formula  symmetry  system  theory  remark  result  measured
chromium vanadium antimonide CrVSb₂  P3̄m1  -  PBEsol  -  E_f 0.1 eV/atom  -
SbInSeTe₂  -  2D form  r2SCAN+D3(BJ)  doubtful  IP 5.0 eV  -
SiGe₇  P3m1  -  PBEsol  -  volume 22 Å^3/atom  -
zinc-blende SiGe  F4̄3m  -  GFN1-xTB (tight binding)  -  calculated minimum direct energy gap 1.857 eV  -
strontium cadmium fluoride SrCdF₄  P4/mmm  -  PET-MAD-S 1.6 (machine-learned potential)  without LO-TO splitting  highest-frequency Γ mode without LO–TO splitting 380 cm-1  -
WSeTe  -  2D form  optB88-vdW  doubtful  IP 5.4 eV  -
zinc-blende indium mononitride  -  +2% uniaxial deformation along [111]  LDA  -  E_strain 4.028 meV/atom; uniaxial stress σ (positive in tension) 4.250 GPa  -
zirconium titanium tin sulfide ZrTiSn₂S₈  P2/m  -0.8% equibiaxial strain in (001)  PBE+D3(BJ)  -  calculated bandgap energy 0.0 eV  -
In₃GaPAs₃  Amm2  -  PET-MAD-S 1.6 (machine-learned potential)  -  volume 26 Å^3/atom  -
α-titanium nitride bromide  -  +1.5% equibiaxial strain in (001)  LDA  -  calculated bandgap energy 0.4 eV  -
dibismuth tritelluride  R3̄m  -  GW (G₀W₀@PBE)  -  calculated bandgap energy 0.5 eV  band gap = 0.13 eV (tetradymite-type, 300 K)
rock-salt strontium monoselenide  -  +1.2% uniaxial deformation along [001]  PBE0  -  calculated minimum direct energy gap 4.535 eV  unstrained SrSe (NaCl type, Fm-3m): smallest direct gap = 4.47 eV (single crystal, 2 K, direct gap at X point)